Calculated properties

At the r2SCAN+rVV10 level, the reaction P-O + H2 → P-H + H-O of one molecule with one P-O bond in B- and P-doped silica glass with B:P:Si = 3:2:14 (simulated as Si28B6P4O75) (at a single typical bond 1.56 Å long, where the attacked phosphorus has 4 P–O bonds and the leaving oxygen has 1 O–P and 1 O–Si bonds 147° apart) (remark: the glass is a bond-switching model) shows a calculated gap of the cell at Γ (before the molecule comes) of 5.61 eV, a calculated gap of the cell at Γ (with the molecule beside it, before it reacts) of 5.67 eV and a calculated gap of the cell at Γ (in the product) of 5.64 eV.
At the PBE0-D3(BJ) on r2SCAN+rVV10 geometries level, the reaction Hf-O + NH3 → Hf-NH2 + H-O of one molecule with one Hf-O bond in HfSiO4 glass (one representative scissile bond (2.07 Å), attacked Hf centre bound to 6 O, leaving-group O bound to 1 Si and 2 Hf at 100° and 141° to the scissile bond) (remark: a learned potential made the glass) shows a calculated gap of the cell at Γ (before the molecule comes) of 6.57 eV and a calculated gap of the cell at Γ (with the molecule beside it, before it reacts) of 6.56 eV.